AlGaPt5 [No. 123] was studied in PET-OMat-S (machine-learned potential), where its atomic volume equals 16 A^3/atom.
Al2Y3Zn [No. 123] was studied in DFT (PBEsol), where its atomic volume equals 22 A^3/atom.
hcp In was studied in r2SCAN+rVV10, where its electronic density of states near the Fermi level (within about 0.2 eV) equals 0.458 states/eV per atom and its average v_F equals 14.32 10⁵ m/s.
In2Te5 [No. 12] (+2.25% uniaxial strain along [010], other dimensions held) was studied in HSE06+D3(BJ) (remark: without LO-TO splitting), where its highest-frequency Γ mode without LO–TO splitting equals 209 cm-1.